Calculated properties

NiRh2Sn4 (space group R-3m, rhombohedral) | r2SCAN | unscreened Drude plasma frequency ħω_p: 5.37 eV | minimum unscreened plasma energy over polarizations: 3.40 eV | ħω of the lowest plasmon: 15.00 eV | solar absorptance α_s (opaque): 40 % | luminous transmittance T_lum for a 10 nm thin film: 27 % | width of the photon-energy range with hyperbolic dispersion: 0.00 eV
Pt9Cu2Zn (space group P4/mmm, tetragonal) | r2SCAN | unscreened Drude plasma frequency ħω_p: 5.52 eV | minimum unscreened plasma energy over polarizations: 5.30 eV | ħω of the lowest plasmon: 21.32 eV | localised surface plasmon Q factor (−ε_1/ε_2) for 633 nm light: 0.83 | solar absorptance α_s (opaque): 24 % | luminous transmittance T_lum for a 10 nm thin film: 20 %